Calculated properties

- Ru₂CaGe₂ (space group I4/mmm), (001) slab: DFT-r2SCAN adsorption energy of H by r2SCAN -0.17 eV